DFT results

At the LDA (VWN) level, SrAg2S2 (P-3m1) shows a calculated smallest direct gap of 0.648 eV.

At the GGA-PBEsol level, Lu2CrO6 (I-42m) (+1.5% shear deformation between [110] and [001]) shows a calculated smallest direct gap of 2.405 eV.

According to HISS, Ge2Si3 (Imm2) has a calculated smallest direct gap of 1.224 eV.

According to DD-r²SCANH, lanthanum yttrium oxide (LaYO3) (P-3m1) (-1% [0001] uniaxial strain) has a calculated smallest direct gap of 6.231 eV.

At the RS-DDH level, YAgSSe (R-3m) shows a calculated smallest direct gap of 2.518 eV.

At the GW (G₀W₀@HSE06) level, Ca6Se3O2 (C2/m) (+1% biaxial strain in the (001) plane) shows a calculated smallest direct gap of 1.865 eV.

At the HSE level, ordered Sc0.625Ga0.375N (Immm) (lattice fixed to that of Sc5Al3N8) shows a calculated smallest direct gap of 1.733 eV.

According to mBJ, ordered Sc0.2In0.8N (I4/m) has a calculated smallest direct gap of 2.367 eV.